Calculated properties

HgBr₂, atomically thin sheet; LDA; electron affinity: 4.95 eV
CrPSe₄, atomically thin sheet; GGA-PBEsol; electron affinity: 5.09 eV
HfSSe, atomically thin sheet, strained +2.25% along both in-plane axes; LDA (remark: doubtful); electron affinity: 5.13 eV
MoSeTe, sheet, -1.5% biaxial strain in its plane; rSCAN (remark: doubtful); electron affinity: 4.87 eV
Sn₃ZrS₈, atomically thin sheet; HSE06@PBE; electron affinity: 5.54 eV
InSbSTe2, sheet; revPBE+D3(BJ) (remark: doubtful); electron affinity: 4.11 eV
MoWO₆, atomically thin sheet, ε = +1.5% along the shortest lattice translation, zero transverse strain; rev-vdW-DF2 (remark: doubtful); electron affinity: 7.29 eV
Sb₂S₃, atomically thin sheet; r²SCAN; electron affinity: 4.06 eV
ScSbSeSTe, atomically thin sheet, strained -1% along both in-plane axes; GGA-PBE (remark: doubtful); electron affinity: 4.65 eV
InBiTe₃, atomically thin sheet; GGA-PBE (remark: doubtful); electron affinity: 4.69 eV
V2S3Se, sheet; r²SCAN (remark: doubtful); electron affinity: 5.46 eV
Bi2Al2As3Cl3, sheet; optB88-vdW (remark: doubtful); electron affinity: 4.59 eV
In₂SeS, atomically thin sheet, +4.8% uniaxial strain along the shortest lattice vector; vdW-DF-cx (remark: doubtful); electron affinity: 4.93 eV
MoSe₂, atomically thin sheet, +1.2% in-plane uniaxial strain perpendicular to the shortest lattice vector; LDA; electron affinity: 3.84 eV
Ti₂Hf₂S₄TeSe₃, atomically thin sheet, ε = +1.5% along the shortest lattice translation, zero transverse strain; r²SCAN (remark: doubtful); electron affinity: 5.40 eV
AlCl₃, atomically thin sheet, strained +1% along both in-plane axes; r²SCAN; electron affinity: 1.98 eV